First-principles data

compound & system & functional & remark & log10(k$_{d}$/s⁻¹) for desorption at 200 °C & log10(k$_{d}$/s⁻¹) for desorption at 300 °C & log10(k$_{d}$/s⁻¹) for desorption at 400 °C \\
\hline
MoOF3 adsorbed on Mo(110) & - & detailed balance with unit sticking on optB88-vdW//rev-vdW-DF2 & the same calculation in rev-vdW-DF2 missed its lab check on binding energies & -25.4 & -17.6 & -12.2 \\
CH$_{3}$OH(ads) on Si-terminated MoSi$_{2}$(112), tetragonal phase & - & detailed balance with unit sticking on r²SCAN+rVV10//rev-vdW-DF2 & the same calculation in rev-vdW-DF2 missed its lab check on binding energies & 8.1 & 9.5 & 10.4 \\
CH$_{3}$N(CH$_{3}$)CHCHN(CH$_{3}$)CH$_{3}$ adsorbate on Co(0001) & - & detailed balance with unit sticking on r²SCAN+rVV10//rev-vdW-DF2 & the same calculation in rev-vdW-DF2 missed its lab check on binding energies & -3.8 & 0.3 & 3.1 \\
CH$_{3}$C(O)NCH$_{2}$ adsorbate on Ru(10$\bar{1}$5) & - & detailed balance with unit sticking on rev-vdW-DF2 & this method missed its lab check on binding energies & -15.3 & -9.5 & -5.4 \\
Si$_{2}$Cl$_{6}$ adsorbed on the Si-terminated TiSi(210) surface (b < c < a) & - & detailed balance with unit sticking on optB88-vdW//rev-vdW-DF2 & the same calculation in rev-vdW-DF2 missed its lab check on binding energies & 6.2 & 8.0 & 9.3 \\
CH3NH2 adsorbed on Si-terminated MnP-type RhSi(011) (axes b < a < c) & - & detailed balance with unit sticking on rev-vdW-DF2 & this method missed its lab check on binding energies & 2.3 & 4.7 & 6.4 \\
PF$_{3}$ on Co/Si-terminated CoSi(100) & - & detailed balance with unit sticking on RPBE//rev-vdW-DF2 & the same calculation in rev-vdW-DF2 missed its lab check on binding energies & 3.8 & 6.0 & 7.5 \\
cyclo[CH2CH2CH2CHCH] adsorbed on Si-terminated NiSi2(111) & - & detailed balance with unit sticking on optB88-vdW//rev-vdW-DF2 & the same calculation in rev-vdW-DF2 missed its lab check on binding energies & 5.5 & 7.7 & 9.2 \\
Hacac(ads) on Rh(211) & Hacac: acetylacetone (enol) & detailed balance with unit sticking on r²SCAN+rVV10//rev-vdW-DF2 & the same calculation in rev-vdW-DF2 missed its lab check on binding energies; the slab's lower magnetic state isn't used & -6.9 & -2.5 & 0.5 \\
single-atom F adsorbate on the mixed N+Ti termination of TiN(100) & - & detailed balance with unit sticking on rev-vdW-DF2 & this method missed its lab check on binding energies & -43.7 & -33.5 & -26.4 \\
AlH(CH$_{3}$)Cl on Al-terminated γ-TiAl(110) & - & detailed balance with unit sticking on rev-vdW-DF2 & this method missed its lab check on binding energies & -0.7 & 2.5 & 4.7 \\
cyclo-CH(CH$_{3}$)CH$_{2}$CH$_{2}$CH$_{2}$CH$_{2}$ adsorption structure on Al$_{3}$Sc(111) with Al/Sc surface termination & - & detailed balance with unit sticking on rev-vdW-DF2 & this method missed its lab check on binding energies & 10.9 & 11.7 & 12.3 \\
Al(C$_{2}$H$_{5}$)I$_{2}$ adsorbed on the Al-terminated Al$_{3}$Ta(110) surface & - & detailed balance with unit sticking on r²SCAN+rVV10//rev-vdW-DF2 & the same calculation in rev-vdW-DF2 missed its lab check on binding energies & -6.2 & -1.9 & 1.0 \\
CH$_{3}$CH$_{2}$CH$_{2}$CH$_{3}$ on Al/Rh-terminated RhAl(110) & - & detailed balance with unit sticking on r²SCAN+rVV10//rev-vdW-DF2 & the same calculation in rev-vdW-DF2 missed its lab check on binding energies & 9.5 & 10.6 & 11.3 \\
CH$_{3}$CH(CH$_{3}$)CH$_{3}$ adsorbed on the Al-terminated Al$_{3}$Ti(110) surface & - & detailed balance with unit sticking on rev-vdW-DF2 & this method missed its lab check on binding energies & 12.0 & 12.5 & 12.7 \\
tmeda adsorbed on Ni/Si-terminated NiSi(111) & tmeda: tetramethylethylenediamine & detailed balance with unit sticking on r²SCAN+rVV10//rev-vdW-DF2 & the same calculation in rev-vdW-DF2 missed its lab check on binding energies & -0.4 & 2.9 & 5.3 \\
HCN(ads) on Si-terminated WSi$_{2}$(112), tetragonal phase & - & detailed balance with unit sticking on optB88-vdW//rev-vdW-DF2 & the same calculation in rev-vdW-DF2 missed its lab check on binding energies; the surface itself rearranges & 1.8 & 4.5 & 6.4 \\
CH$_{2}$NCCH on Al/Co-terminated CoAl(110) & - & detailed balance with unit sticking on r²SCAN+rVV10//rev-vdW-DF2 & the same calculation in rev-vdW-DF2 missed its lab check on binding energies; the slab's lower magnetic state isn't used & -22.1 & -14.9 & -9.9 \\
CH$_{2}$NH adsorbate on W(110) & - & detailed balance with unit sticking on RPBE//rev-vdW-DF2 & the same calculation in rev-vdW-DF2 missed its lab check on binding energies & -2.8 & 0.8 & 3.2 \\
CH3C(CH3)O adsorbed on Si-terminated C54-TiSi2(111) & - & detailed balance with unit sticking on optB88-vdW//rev-vdW-DF2 & the same calculation in rev-vdW-DF2 missed its lab check on binding energies & 6.4 & 8.5 & 10.0 \\
SiCl$_{3}$N(CH$_{3}$)$_{2}$ adsorbed on the Si-terminated NbSi$_{2}$(10$\bar{1}$2) surface & - & detailed balance with unit sticking on optB88-vdW//rev-vdW-DF2 & the same calculation in rev-vdW-DF2 missed its lab check on binding energies & 9.5 & 10.9 & 11.8 \\
N$_{2}$H$_{4}$ on N-terminated ε-TaN(10$\bar{1}$1) & - & detailed balance with unit sticking on r²SCAN+rVV10//rev-vdW-DF2 & the same calculation in rev-vdW-DF2 missed its lab check on binding energies & -5.5 & -1.5 & 1.2 \\
aluminum with 3 N(CH$_{3}$)$_{2}$ ligands on the Al/Ni-terminated NiAl(110) surface & - & detailed balance with unit sticking on r²SCAN+rVV10//rev-vdW-DF2 & the same calculation in rev-vdW-DF2 missed its lab check on binding energies & -9.3 & -4.3 & -0.9 \\
CH$_{3}$C(CH$_{2}$)OH adsorbate on Ir(211) & - & detailed balance with unit sticking on optB88-vdW//rev-vdW-DF2 & the same calculation in rev-vdW-DF2 missed its lab check on binding energies & -3.5 & 0.2 & 2.8 \\
CH$_{2}$CNH adsorbed on the Al-terminated RuAl(100) surface & - & detailed balance with unit sticking on r²SCAN+rVV10//rev-vdW-DF2 & the same calculation in rev-vdW-DF2 missed its lab check on binding energies & -6.6 & -2.3 & 0.7 \\
CH3CH2CH2CH3 adsorbed on Ru/Si-terminated CsCl-type RuSi(110) & - & detailed balance with unit sticking on rev-vdW-DF2 & this method missed its lab check on binding energies & 11.2 & 11.9 & 12.4 \\
(CH$_{3}$)$_{3}$CNH$_{2}$ adsorbate on the mixed molybdenum/nitrogen termination of beta-Mo$_{2}$N(001) & - & detailed balance with unit sticking on rev-vdW-DF2 & this method missed its lab check on binding energies & 1.1 & 3.9 & 5.8 \\
Al(iPr-amd)(CH3)2 adsorbed on Al-terminated θ-CuAl2(001) & iPr-amd: N,N'-diisopropylacetamidinate & detailed balance with unit sticking on optB88-vdW//rev-vdW-DF2 & the same calculation in rev-vdW-DF2 missed its lab check on binding energies & 9.9 & 12.0 & 13.5 \\
BH$_{2}$Cl adsorbate on Ni(111) & - & detailed balance with unit sticking on RPBE//rev-vdW-DF2 & the same calculation in rev-vdW-DF2 missed its lab check on binding energies & 6.2 & 8.1 & 9.4 \\